With transition-state theory on r2SCAN+rVV10, we obtain for the reaction O-H* + Ru(C6H6)(chd) → O-Ru(C6H6)(chd·H)* (Ru(C6H6)(chd) = (benzene)(1,3-cyclohexadiene)ruthenium) at a full inhibitor layer of acetic acid (bound by AcOH + OH* → C2H3O2* + H2O; 3.4 per nm²) on a-SiO2 (4.1 OH/nm²) (1.45 nm² cell, gas at 10 Pa) (remark: not checked against measurements; a spectator ligand has slipped on or left its metal; one patch of a glass that a learned potential made; the slab has a lower form; with estimated vibrations) a Arrhenius activation energy of the reaction from the adsorbed state (250 °C) of 2.56 eV, a log10 of the prefactor of the reaction from the adsorbed state in s⁻¹ (250 °C) of 12.5, a log10 of the rate constant of the reaction from the adsorbed state in s⁻¹ (250 °C) of -12.1, a log10 of the reverse rate constant in s⁻¹ (250 °C) of 1.9 and a log10 of the forward rate per site in s⁻¹, ignoring the reverse reaction (250 °C) of -19.8. Calculations on the reaction butanal → C4H7O* + H* (by C-H scission) on bare W(110) (1.13 nm² cell, gas at 10 Pa) with transition-state theory on rev-vdW-DF2//r2SCAN+rVV10 (remark: this method missed its lab check on sticking probabilities) yield a Arrhenius activation energy of the reaction from the adsorbed state (250 °C) of 0.24 eV, a log10 of the rate constant of the reaction from the adsorbed state in s⁻¹ (250 °C) of 10.9, a log10 of the reverse rate constant in s⁻¹ (250 °C) of 6.9 and a log10 of the reaction probability per collision (250 °C) of 0.0. Calculations on the reaction [C4H7O]* + MoCl5 → Cl* + [C4H7O]MoCl4* at a full inhibitor layer of butanal (bound by butanal → C4H7O* + ½ H2; 5.6 per nm²) on bare TiN(100) (1.78 nm² cell, gas at 10 Pa) with transition-state theory on optB88-vdW//r2SCAN+rVV10 (remark: not checked against measurements; each molecule is taken to wait as the bound ion; from a constrained structure, not a true saddle; the adsorbed precursor is ionized, so this holds only at about one per cell; the top may be a constrained point on the way into the layer; with estimated vibrations) yield a Arrhenius activation energy of the reaction from the adsorbed state (400 °C) of 1.64 eV and a log10 of the rate constant of the reaction from the adsorbed state in s⁻¹ (400 °C) of -0.1. Calculations on the reaction O-H* + HfCl4 → O-HfCl3* + HCl at a full inhibitor layer of butanethiol (bound by BuSH + OH* → C4H9S* + H2O; 4.1 per nm²), less one molecule per cell, on amorphous MoO3 slab with a surface OH density of 4.1 per nm², modeling the native oxide on molybdenum (1.46 nm² cell, gas at 10 Pa) with transition-state theory on optB88-vdW//r2SCAN+rVV10 (remark: not checked against measurements; from a constrained structure, not a true saddle; one patch of a glass that a learned potential made; the products lie above the transition state; with estimated vibrations) yield a Arrhenius activation energy of the reaction from the adsorbed state (250 °C) of 0.51 eV, a log10 of the rate constant of the reaction from the adsorbed state in s⁻¹ (250 °C) of 8.2 and a log10 of the reaction probability per collision (250 °C) of 0.0.